Computed values

Calculations on a surface Al atom (bonded to 5 O and F; 3.2 Å below the surface's top heavy atom; one of 14 alike) of fluorinated α-Al2O3(0001), with 5.1 terminal F and 5.1 bridging F per nm² with PBEsol ΔSCF on r²SCAN+rVV10 geometries (remark: its lab check passed, but had no case like this; its calibration, in a metal, may not carry over) yield an Al 2p3/2 XPS binding energy on the vacuum scale with single-line experimental calibration of 82.21 eV. With RPBE ΔSCF on r²SCAN+rVV10 geometries, we obtain for a surface Al atom (bonded to 7 Al, and to 2 O of the adsorbate; 0.1 Å above the adsorbate-free surface's top heavy atom; one of 2 alike) beside reacted O3 (split into 3 × O (on Al)) on bare Al(111) slab (adsorbate coverage of 0.91 per nm²) (remark: its lab check passed, but had no case like this; other products may be lower) an Al 2p3/2 binding energy (referenced to the Fermi level, calibrated to one measured line) of 73.55 eV and an Al 2p3/2 binding energy shift relative to the substrate peak of 0.90 eV. Calculations on an Al atom (in C2H6Al; bonded to 2 C, and to O of the surface) of reacted AlMe3 (split into C2H6Al (on O) and CH3 (on Si)) on CH3-functionalized a-SiO2 with 4.1 Si-CH3 sites per nm² (adsorbate coverage of 0.69 per nm²) with HSE06 ΔSCF on r²SCAN+rVV10 geometries (remark: its lab check passed, but had no case like this; one small patch, and a learned potential made the glass; its calibration, in a metal, may not carry over; other products may be lower) yield an Al 2p3/2 BE (vs. E_vac of the adsorbate-free surface, one-point calibration to experiment) of 79.23 eV. With PBEsol ΔSCF on r²SCAN+rVV10 geometries, we obtain for a surface Al atom (bonded to 6 Ni and 3 Al, and to Cl of the adsorbate; 0.2 Å above the adsorbate-free surface's top heavy atom) beside reacted GaCl3 (split into Cl2Ga (on Al and Ni) and Cl (on Al and Ni)) on bare NiAl(110) (coverage 1.08 per nm²) (remark: its lab check passed, but had no case like this; its calibration, in a metal, may not carry over; other products may be lower) an Al 2p3/2 binding energy (referenced to the Fermi level, calibrated to one measured line) of 72.95 eV. Calculations on an Al atom (bonded to O and 2 C, and to 2 O of the surface) of intact adsorbed AlMe2(OiPr) on hydroxylated m-HfO2(-111) with terminal and bridging OH coverages of 2.3 and 2.3 nm⁻² (adsorbate coverage of 0.76 per nm²) with HSE06 ΔSCF on r²SCAN+rVV10 geometries (remark: its lab check passed, but had no case like this; its calibration, in a metal, may not carry over) yield an Al 2p3/2 BE (vs. E_vac of the adsorbate-free surface, one-point calibration to experiment) of 78.25 eV. Calculations on a surface Al atom (bonded to 6 Ru and 2 Al, and to O of the adsorbate; 0.1 Å above the adsorbate-free surface's top heavy atom) beside intact adsorbed CF3COOH on RuAl(110) (clean surface) (adsorbate coverage of 1.00 per nm²) with PBEsol ΔSCF on r²SCAN+rVV10 geometries (remark: its lab check passed, but had no case like this; its calibration, in a metal, may not carry over) yield an Al 2p3/2 binding energy (referenced to the Fermi level, calibrated to one measured line) of 72.33 eV. With HSE06 ΔSCF on r²SCAN+rVV10 geometries, we obtain for an Al atom (in AlCl2; bonded to 2 Cl, and to 2 F of the surface) of reacted AlCl3 (split into AlCl2 (on Al and F) and Cl (on Al)) on AlN(0001) with 3/4 ML of F (1 ML = one per top-layer Al atom) (adsorbate coverage of 1.00 per nm²) (remark: its lab check passed, but had no case like this; the slab has an unscreened polarization field; the slab's own field lowers the top's lines by roughly 0.55 eV against the substrate's; its calibration, in a metal, may not carry over; other products may be lower) an Al 2p3/2 BE (vs. E_vac of the adsorbate-free surface, one-point calibration to experiment) of 82.59 eV. With PBEsol ΔSCF on r²SCAN+rVV10 geometries, we obtain for an Al atom (in AlCl; bonded to Cl, and to 2 O of the surface) of the adsorbed product of the step O-H* + O-AlCl2* → (O)2AlCl* + HCl (earlier: AlCl3 monomer binds at O-H and loses Cl as HCl) on Si(100)-(2×1), with one OH and one H on each dimer, and every OH on the same side of the row (coverage 0.85 per nm²) (remark: its lab check passed, but had no case like this; its calibration, in a metal, may not carry over; the product may have lower forms) an Al 2p3/2 BE (vs. E_vac of the adsorbate-free surface, one-point calibration to experiment) of 79.61 eV.